r2SCAN predicts that ML NbOCl2 (structure type: NbOI2) (in a form that is antipolar, with alternate rows of cells reversed, on the polar form's lattice) (remark: not checked against measurements) has a ΔE relative to the polar phase of 0.4 meV per 8-atom cell.